Compound & Space group & Case & Method & Remark & Formation energy E$_f$ [eV] \\
\hline
plutonium telluride PuTe$_2$ & P4/nmm & neutral plutonium vacancy (V$_{\mathrm{Pu}}$), 24-atom simulation cell, Te-rich chemical potentials & rVV10 & doubtful: it includes the strain energy of another functional's geometry & 0.49 \\
Zr-Fe-Ga compound Zr$_6$FeGa$_2$ & P$\bar{6}$2m & neutral iron on the zirconium site (Fe$_{\mathrm{Zr}}$) (14-fold site), 27-site supercell, all Δμ = 0 relative to the elemental phases & r2SCAN+rVV10 & doubtful: it includes the strain energy of another functional's geometry & 0.79 \\